Simulation summary

TiPdGe (space group P-62m) | DFT (PBEsol) | electronic density of states near the Fermi level (within about 0.4 eV) 0.634 states/eV per atom
A15 Cr3Rh, Hf(Rh) defect, x_Hf = 25% | HSE06 hybrid DFT | electronic density of states near the Fermi level (within about 0.4 eV) 0.837 states/eV per atom
tetragonal Co2GePt2Si (space group P4mm), Ni(Co) defect, x_Ni = 12.5% | r²SCAN+rVV10 | electronic density of states near the Fermi level (within about 0.4 eV) 0.518 states/eV per atom | near-E_F spin polarization -55.55 % | total magnetization of the cell 5.572 μ_B | highest spin moment of any atom 1.428 μ_B
Mg3Pd3In (space group R-3m) | HSE06 hybrid DFT | electronic density of states near the Fermi level (within about 0.4 eV) 0.290 states/eV per atom
monoclinic Al8CaCu2Pt2Sr3 (space group Cm) | DFT (PBEsol) | electronic density of states near the Fermi level (within about 0.4 eV) 0.430 states/eV per atom | ΔE_mix vs. Amm2 Sr2PtCuAl4 and Amm2 Ca2PtCuAl4 6.174 meV atom⁻¹
Ni7Zn (space group Fm-3m), Co substituting for Ni (next to 12 Ni), 1 in 28 | BEEF-vdW | electronic density of states near the Fermi level (within about 0.4 eV) 1.282 states/eV per atom | near-E_F spin polarization -53.14 % | total magnetization of the cell 14.55 μ_B | highest spin moment of any atom 1.770 μ_B
tetragonal AgHfRh2 (space group P4/mmm), neutral Hf(Ag) defect, 32 atoms per supercell | HISS (remark: doubtful) | electronic density of states near the Fermi level (within about 0.4 eV) 0.262 states/eV per atom
orthorhombic Al8Ga3La3 (space group Immm), Ge(Ga) defect (12-fold site), sublattice concentration 1/9 | r2SCAN meta-GGA | electronic density of states near the Fermi level (within about 0.4 eV) 0.348 states/eV per atom
rhombohedral MgNSr3 (space group R-3m) | HSE06 hybrid DFT | electronic density of states near the Fermi level (within about 0.4 eV) 0.602 states/eV per atom
monoclinic AgPd5 (space group C2/m) | HSE06 hybrid DFT | electronic density of states near the Fermi level (within about 0.4 eV) 0.947 states/eV per atom
CsCl-type RuSi (space group Pm-3m), Pt substituting for Si, 1 in 16 | optB88-vdW | electronic density of states near the Fermi level (within about 0.4 eV) 0.268 states/eV per atom
monoclinic AuMnSe4 (space group P2/m), Br(Se) defect (next to 2 Au and 1 Mn), x_Br = 12.5% | optB88-vdW | electronic density of states near the Fermi level (within about 0.4 eV) 0.453 states/eV per atom | near-E_F spin polarization -33.70 % | total magnetization of the cell 3.537 μ_B | highest spin moment of any atom 2.274 μ_B
Y3Sc5S8 (space group R-3m) | AM05 | electronic density of states near the Fermi level (within about 0.4 eV) 0.517 states/eV per atom
rhombohedral Cr3Fe2MgO8 (space group R3m), neutral V(Fe) defect (4-fold site), 28 atoms per supercell | r2SCAN meta-GGA | electronic density of states near the Fermi level (within about 0.4 eV) 0.241 states/eV per atom | near-E_F spin polarization 88.06 % | total magnetization of the cell 22 μ_B | highest spin moment of any atom 3.988 μ_B
CaF2-type Ga2Pt | r2SCAN meta-GGA (remark: doubtful) | electronic density of states near the Fermi level (within about 0.4 eV) 0.324 states/eV per atom
YZr3Al8 (space group P3m1), Ti substituting for Zr (next to 12 Al, 3 Y and 1 Zr), 16.7% Ti | HSE06 hybrid DFT | electronic density of states near the Fermi level (within about 0.4 eV) 0.324 states/eV per atom
orthorhombic Al3Hf2Zr2 (space group Cmmm), neutral V(Hf) defect, 28 atoms per supercell | optB86b-vdW | electronic density of states near the Fermi level (within about 0.4 eV) 0.709 states/eV per atom
orthorhombic Ca2O7Ru2 (space group Imma), neutral Ca(i) defect, 44 atoms per supercell | r2SCAN meta-GGA (remark: doubtful) | electronic density of states near the Fermi level (within about 0.4 eV) 0.188 states/eV per atom | near-E_F spin polarization -42.87 % | total magnetization of the cell 12.38 μ_B | highest spin moment of any atom 1.698 μ_B
trigonal CV2 (space group P-3m1), S(C) defect, sublattice concentration 1/9 | MS0 | electronic density of states near the Fermi level (within about 0.4 eV) 0.532 states/eV per atom
rhombohedral N8Sc5Ti3 (space group R-3m), In(Sc) defect (site 3 of 3), sublattice concentration 1/10 | DFT (PBEsol) | electronic density of states near the Fermi level (within about 0.4 eV) 0.267 states/eV per atom
trigonal InLaNi (space group P31m), Au(Ni) defect (6-fold site), sublattice concentration 1/9 | MS-B86bl | electronic density of states near the Fermi level (within about 0.4 eV) 0.688 states/eV per atom
orthorhombic MgO6W2 (space group Pmn21), Ca(Mg) defect, sublattice concentration 1/4 | r²SCAN+SOC | electronic density of states near the Fermi level (within about 0.4 eV) 0.277 states/eV per atom
rhombohedral Fe3Ga2 (space group R-3m), Ge(Ga) defect, sublattice concentration 1/14 | DFT (PBEsol) | electronic density of states near the Fermi level (within about 0.4 eV) 0.695 states/eV per atom | near-E_F spin polarization -29.47 % | total magnetization of the cell 42.61 μ_B | highest spin moment of any atom 2.272 μ_B
tetragonal Ba3N2NiO (space group P4/mmm), S(N) defect, sublattice concentration 1/8 | DFT (PBEsol) (remark: doubtful: the moment doesn't fit the electron count, so bands are partly filled on this k-mesh) | electronic density of states near the Fermi level (within about 0.4 eV) 0.364 states/eV per atom | near-E_F spin polarization 0.05 % | total magnetization of the cell 6.103 μ_B | highest spin moment of any atom 0.875 μ_B
cubic C3NTi4 (space group Pm-3m), neutral V(Ti) defect (next to 6 C), 32 atoms per supercell | LAK | electronic density of states near the Fermi level (within about 0.4 eV) 0.245 states/eV per atom
TiVW4N6 (space group Pm), S substituting for N (site 4 of 6), 1 in 12 | DFT-LDA | electronic density of states near the Fermi level (within about 0.4 eV) 0.455 states/eV per atom
monoclinic Se7Ta2TeW2 (space group Pm), Fe(Ta) defect (next to 5 Se and 1 Te), sublattice concentration 1/4 | r²SCAN+rVV10 | electronic density of states near the Fermi level (within about 0.4 eV) 0.276 states/eV per atom | highest spin moment of any atom 2.603 μ_B
trigonal Pt2S3Se3Ta (space group P3m1), neutral S(Se) defect (site 2 of 3), 36 atoms per supercell | r²SCAN+D3(BJ) | electronic density of states near the Fermi level (within about 0.4 eV) 0.225 states/eV per atom
cubic AgPd2Zn (space group Fm-3m), Pt(Pd) defect, sublattice concentration 1/16 | HSE06 hybrid DFT | electronic density of states near the Fermi level (within about 0.4 eV) 0.178 states/eV per atom
hexagonal N3NbTa2 (space group P63/mmc), Pb(Ta) defect, sublattice concentration 1/16 | HSE06 hybrid DFT | electronic density of states near the Fermi level (within about 0.4 eV) 0.193 states/eV per atom
cubic BaOs4Sb12 (space group Im-3) | DFT (PBEsol) | electronic density of states near the Fermi level (within about 0.4 eV) 0.723 states/eV per atom
trigonal Co8MoNb3 (space group P3m1), Cu(Co) defect (site 4 of 4), x_Cu = 4.17% | DFT-LDA | electronic density of states near the Fermi level (within about 0.4 eV) 1.635 states/eV per atom | near-E_F spin polarization -5.23 % | total magnetization of the cell 8.403 μ_B | highest spin moment of any atom 0.738 μ_B